Within r²SCAN+U, orthorhombic FeSO4 (#62) is found to have a min. optical phonon freq. of 67 cm-1.
rhombohedral Ti8O13 (titanium oxide) (#148) was studied in r²SCAN+U, where its min. optical phonon freq. equals 146 cm-1.
SrMn(CO3)2 (R32) was studied in r²SCAN+U, where its min. optical phonon freq. equals 12 cm-1.
γ-V2Cu2O7 was studied in r²SCAN+U, where its min. optical phonon freq. equals 80 cm-1.
Within r²SCAN+U, Na2MgMnF6 (Pna21) is found to have a min. optical phonon freq. of 60 cm-1.
Within r²SCAN+U+rVV10, TaVO5 (Cc) is found to have a min. optical phonon freq. of 96 cm-1, a top of the phonon spectrum at Γ with the LO–TO correction applied of 1006 cm-1 and a width of the range with a negative dielectric constant within the 770–1250 cm⁻¹ window of 0 cm-1.
Within r²SCAN, ScMg6Ti2C (P-3m1) is found to have a min. optical phonon freq. of 37 cm-1, a highest zone-centre vibrational wavenumber excluding the longitudinal-optical (LO) shift of 619 cm-1 and a vibrational frequency of scandium moving in phase with its own copies of 109 cm-1.
tetragonal Be4Cu2SiO8 (#132) was studied in r²SCAN+U, where its min. optical phonon freq. equals 96 cm-1.
Within r²SCAN+U, triclinic V2TiCrCa4O12 (#2) is found to have a min. optical phonon freq. of -72 cm-1.
Within r²SCAN+rVV10, rhombohedral Bi2CdTe4 (bismuth cadmium telluride) (#166) is found to have a min. optical phonon freq. of 28 cm-1 and a top of the phonon spectrum at Γ with the LO–TO correction applied of 146 cm-1.
cubic Na3Li3Fe3P4O16 (#199) was studied in r²SCAN+U, where its min. optical phonon freq. equals 64 cm-1.
orthorhombic CsSn2I5 (cesium tin iodide) (#65) was studied in r²SCAN+rVV10, where its min. optical phonon freq. equals -35 cm-1 and its top of the phonon spectrum at Γ with the LO–TO correction applied equals 141 cm-1.
Within r²SCAN, Na2Cd11 (Pm-3) is found to have a min. optical phonon freq. of 29 cm-1, a highest zone-centre vibrational wavenumber excluding the longitudinal-optical (LO) shift of 165 cm-1 and a vibrational frequency of sodium moving in phase with its own copies of 134 cm-1.